DFT results

| Crystal | Case | Functional | Remark | Result |
|---|---|---|---|---|
| (0001) surface of ruthenium carrying 1.0 F per nm² on the terrace | etch step *RuO + *F → RuOF(g) (the Ru is an adatom, and takes F from the terrace), 1.01 nm² supercell | RPBE//r2SCAN+rVV10 | not checked against measurements; a structure isn't fully relaxed | energy of reaction to the adsorbed products, desorption energy not included -0.31 eV; reaction energy to the adsorbed product in its most stable configuration found -0.78 eV |
| Mo(110) with 5.4 Cl per nm² on its terrace | etch step *MoO2Cl + *Cl → MoO2Cl2(g) (the Mo is an adatom, and takes Cl from the terrace), 1.12 nm² cell | r2SCAN+rVV10 | not checked against measurements; the initial surface has a lower form | net reaction energy after product desorption 4.79 eV; energy of reaction to the adsorbed products, desorption energy not included -0.21 eV |
| the reaction Ir(MeCp)(chd)* → Ir(cyclo[C(CH2)CHCHCHCH])(chd)* + H* on Ir(111) | chd: 1,3-cyclohexadiene | rev-vdW-DF2 | this method puts whole depositions too far uphill | reaction energy E$_{rxn}$, non-interacting separate adsorbates -2.82 eV |
| clean Si(001)-(2×1) | reaction Si2H6(g) → Si2H5* + H* (dissociative adsorption) at facing atoms of two dimer rows (bare Si and bare Si), 2.36 nm² supercell | RPBE//r2SCAN+rVV10 | not checked against measurements; a state with two lone dangling bonds may have a lower, spin-polarized form | ΔE$_{rxn}$ from the separated reactants to the product -1.21 eV |